We ran r2SCAN ΔSCF on r2SCAN+rVV10 geometries on a C atom (bonded to 3 H and C) of intact adsorbed BuPO3H2 on dried amorphous SiO2, with strained, exposed Si and 1.4 free OH per nm² (coverage 0.69 per nm²) (remark: not checked against measurements; one small patch, and a learned potential made the glass; the surface is metastable, as it has a lower form; at best metastable, as a reacted form is lower) and found that its core-level C 1s binding-energy shift (relative to C bonded to 3 H and C in gaseous BuPO3H2) is 0.21 eV, its initial-state part of the C 1s shift (relative to C bonded to 3 H and C in gaseous BuPO3H2) is 0.72 eV and its final-state (screening) part of the C 1s shift (relative to C bonded to 3 H and C in gaseous BuPO3H2) is -0.51 eV.